First-principles data

| crystal | space group | case | functional | remark | result |
|---|---|---|---|---|---|
| clean Ta(110) | - | ordered monolayer of the phosphonic acid C2H7O3P (R-PO(OH)2 → RPO3H* + ½ H2, R = ethyl), 4.35 molecules per nm², 1 per cell | optB88-vdW on rev-vdW-DF2 geometries | not checked against measurements; noisy by about 0.05 eV | work function of the uncoated surface 4.99 eV |
| amorphous InGaZnO4 (cooled at 270 K/ps) | - | Zn atom (bonded to 4 O; 3.86 Å from the defect) at two interstitial H from a split H2 (charge 0; as one H on metal and a hydroxyl; the metals nearest to either H are Zn at 1.7 Å, In at 2.1 Å, Zn at 2.5 Å, Zn at 2.5 Å and In at 2.7 Å) | LAK on r2SCAN geometries | such values missed their lab check; a learned potential made the glass | quadrupole coupling C_Q of ⁶⁷Zn -25.7 MHz |
| gaseous Sn(NMe2)2 | - | name: bis(dimethylamido)tin | binary-encounter-Bethe (BEB) theory on G0W0 levels//ωB97X-D3(BJ) | not checked against measurements | total electron-impact ionization cross section at 8 eV 0.0567 Å²; total electron-impact ionization cross section at 10 eV 0.975 Å²; total electron-impact ionization cross section at 12 eV 2.22 Å²; total electron-impact ionization cross section at 15 eV 4.56 Å²; total electron-impact ionization cross section at 20 eV 9.54 Å²; total electron-impact ionization cross section at 30 eV 16.4 Å² |
| the aqueous cleavage of the Ge-Si bond of Ge(SiH3)2(OH)-SiH3 (a cluster model of SiGe) by HF2⁻ with NH4⁺ | - | 3 further explicit waters, etchant at 1 mol/L, its parts already together, direct path with no adduct | ωB97M-V/SMD//B3LYP-D4 | this method missed its lab check; ωB97M-V's barriers for Ge and SiGe are far above those from measured etch rates | gas-phase electronic part of the Gibbs energy barrier at 25 °C 127.4 kJ/mol; continuum solvation part of the Gibbs energy barrier at 25 °C -29.2 kJ/mol; zero-point part of the Gibbs energy barrier at 25 °C 2.3 kJ/mol; thermal enthalpy part of the Gibbs energy barrier at 25 °C -0.5 kJ/mol; entropic (-TΔS) part of the Gibbs energy barrier at 25 °C 54.7 kJ/mol |
| dissociation of adsorbed SiH$_{2}$Cl$_{2}$ into adsorbed SiH$_{2}$Cl and adsorbed Cl on the Si-terminated (10-12) surface of TaSi$_{2}$ precovered with 9.2 Cl per nm² | - | 1.53 nm² cell | RPBE//rev-vdW-DF2 | the surface itself rearranges; the layer rearranges into a lower form than its reference; it may split as it lands; the layer has a lower arrangement that the search missed; counts from the reactant's rearranged layer; the top may be too high, as its layer is in a higher form than the reactant's; may include a further rebuilding of the surface; the layer is metastable; only an estimate, as no saddle converged; the reactant is unbound in this method, so this means little | activation barrier from the adsorbed reactant 4.03 eV |
| alpha-quartz SiO2 | P3221 | C on Si's site next to F on O's site, net spin 0 μB at charge +1 and 1 μB at charge 0, in a metastable form at charge +1 | HSE06 hybrid DFT | it has rearranged away from the named sites; such values missed their lab check | emission width at 0 K (electron capture at charge +1) 0.61 eV; emission width at 0 K (hole capture at charge 0) 0.98 eV |
| a-InGaO (In:Ga = 3:1) | - | O atom (bonded to 4 In; 2.57 Å from the defect) at an O vacancy (charge +2; the missing O was bonded to 3 In and 1 Ga; nearest metals In at 1.9 Å, In at 2.2 Å, Ga at 2.4 Å, In at 2.6 Å and In at 3.3 Å) | HSE06 on r2SCAN geometries | such values missed their lab check; a learned potential made the glass | quadrupole coupling C_Q of ¹⁷O 2.95 MHz |
| interstitial-type O defect near the interface of a monoclinic ZrO$_{2}$(001) layer on non-crystalline SiO$_{2}$ | - | 2.4 Å into the monoclinic ZrO2 from interface 1, bonded to 1 O at charge +2, bonded to 1 Si + 1 Zr at charge -2 | r2SCAN meta-GGA | one site in one model; includes a wider rearrangement of the stack; the defect moves or rebonds away from this site; not converged with the cell's size; its depth differs with its charge; the same calculation in HSE06 missed its lab check | effective correlation energy U (charge +1) -1.86 eV |
| N substituting for O near the a-HfO$_{2}$/a-In$_{3}$GaZn$_{2}$O$_{8}$ interface | - | 6.4 Å into the amorphous In3GaZn2O8 from interface 1 | r2SCAN meta-GGA | one site in one model; a metastable level in HSE06; the glass itself may hold the carrier; includes a wider rearrangement of the stack; the same calculation in HSE06 missed its lab check | transition level above valence band of amorphous In3GaZn2O8 (+3/+2) 0.34 eV |
| amorphous indium gallium zinc oxide with an atomic ratio of In:Ga:Zn = 3:2:1 | - | Ga atom (bonded to 4 O; 3.30 Å from the defect) at interstitial H (charge -1; as a hydroxyl; nearest metals Ga at 2.6 Å, Ga at 2.6 Å, In at 2.6 Å, Ga at 2.6 Å and In at 2.7 Å) | HSE06 on r2SCAN geometries | such values missed their lab check; a learned potential made the glass; it may ionize in a larger cell; metals trap two of the electrons, and in HSE06 such forms are almost never as stable as charge +1 | quadrupole coupling C_Q of ⁷¹Ga -20.4 MHz |
| aluminum antimonide (AlSb) | F-43m, No. 216 | Sb substituting for Al at the core of the Sb-core 30° Shockley partial, Burgers vector 1/6⟨112⟩, line along ⟨110⟩, glide plane (111), core structure: glide set, with its core atoms paired along the line, one defect per 17.5 Å of line | HSE06 on r2SCAN geometries | not checked against measurements | most stable charge state (at the core, Fermi level at mid-gap) -2 e; most stable charge state (in the bulk, Fermi level at mid-gap) 1 e; transition level above the bulk valence band (+2/+1, in the bulk) 0.52 eV; transition level above the bulk valence band (+1/0, in the bulk) 0.91 eV; transition level above the bulk valence band (0/-2, in the bulk) 1.73 eV |
| polar orthorhombic (Pca21) Hf0.5Zr0.5O2 with Sr on 3.12% of the cation sites, compensating vacancies on 1.56% of the O sites and uncompensated vacancies on 3.12% of the O sites | - | stress-free, one quasi-random Zr16Hf15SrO61 cell | r2SCAN meta-GGA | not checked against measurements | mean static permittivity (at fixed strain) 24.9; mean optical permittivity 5.23; static permittivity along the long axis a (at fixed strain) 22.3; static permittivity along b (at fixed strain) 26.3; static permittivity along the polar axis c (at fixed strain) 26.3 |